Calculated properties

At the DFT (r2SCAN) level, LiNiAlBr6 (P312, No. 149) (remark: the magnetic order is undecided) shows a largest atomic magnetic moment of 1.55 μB, a volume magnetization μ_0M of 0.11 T and a magnetic energy difference ΔE = E_other − E_FM (lowest-energy other order) of -3 meV per magnetic atom. At the hybrid DFT (HSE06) level, Li2TiBr2Cl4 (P42/mnm, No. 136) shows a calculated lowest direct bandgap of 2.73 eV and a calculated band gap with SOC of 2.71 eV. At the hybrid DFT (HSE06) level, Rb17BaMg9OF35 (I4mm, No. 107) shows a calculated band gap of 5.08 eV. According to r2SCAN+rVV10, TlAsS3 (Immm) has a ΔE vs. competing phases of 71 meV/atom. According to DFT (r2SCAN), Au5Zn (Cmmm, No. 65) has a magnetization M of 0.00 μB per atom. At the r2SCAN+rVV10 level, cubic Rb2Se shows a ΔE_f of -1.26 eV/atom. At the RPBE level, the (100) surface of Cr2P4O13 (P21/c) shows an energy of adsorption of CO (GGA-RPBE) of -0.20 eV. At the DFT (r2SCAN) level, the (11-2) facet of Co4GeP3 (P21/m, No. 11) (remark: on (11−2), next to Co) shows a r²SCAN co-adsorption energy of adjacent H2 fragments of -0.13 eV. At the DFT (r2SCAN) level, Cd3Sc2Ge3O12 (Ia-3d, No. 230) shows a shear elastic modulus of 54 GPa and a tensile modulus of 144 GPa. At the r2SCAN+rVV10 level, the (010) facet of Ir2SiS3 (Pc, No. 7) shows a workfunction of 5.20 eV. According to HSE06+D3, BSe (P63/mmc, No. 194) has a ΔE_f of -0.23 eV/atom. At the DFT (r2SCAN) level, Al2Ge2O7 (P-1, No. 2) shows a shear elastic modulus of 138 GPa and a tensile modulus of 347 GPa.